RPBE on r2SCAN geometries run on ruthenium metal (Fm3̄m), Pb substituting for Ru at the (111) coherent twin boundary (remark: not checked against measurements; the reference site may not be converged) finished: segregation energy (on the site nearest the fault plane, negative if bound) = 0.553 eV, segregation energy (on the lowest site near the fault, negative if bound) = -0.039 eV
HSE06 on r2SCAN geometries run on indium(III) nitride (P6₃mc), phosphorus on a nitrogen site at an I1-type (0001) stacking fault, q = 0 (remark: not checked against measurements) finished: segregation energy (on the site nearest the fault plane, negative if bound) = -0.086 eV
PBEsol on r2SCAN geometries run on tungsten disilicide (I4/mmm), W-site Sc at a (110) planar stacking fault (SF), R = 1/4[11̄1] (remark: not checked against measurements) finished: segregation energy (on the site nearest the fault plane, negative if bound) = -0.447 eV
HSE06 on r2SCAN geometries (VASP) run on AlP (F-43m), Be on Al's site at the intrinsic stacking fault on (111), charge -1 (remark: not checked against measurements; uncertain by about 0.005 eV from the potential step across the fault) finished: segregation energy (on the site nearest the fault plane, negative if bound, from the side of the polar fault on which the guest's energy is lower) = 0.051 eV, segregation energy (on the lowest site near the fault, negative if bound, from the side of the polar fault on which the guest's energy is lower) = -0.002 eV